compound, space group, system, expt., method, result
Cu2MgSiS4, No. 31, -, -, HSE06+D3, ΔE_f -0.86 eV per atom
CuV5O12, No. 12, -, -, r2SCAN+U, largest local moment 0.83 Bohr magnetons; magnetic polarization J 0.25 T; min(E_non-FM) − E_FM 2 meV per magnetic atom
B2 RuGa, -, -, -, r2SCAN+rVV10, magnetization M 0.00 Bohr magnetons per atom
β′-MoO3, -, (001) surface, MoO3 (Pnma): ionisation energy = 9.5 eV, r²SCAN, valence band maximum below the vacuum level 8.03 eV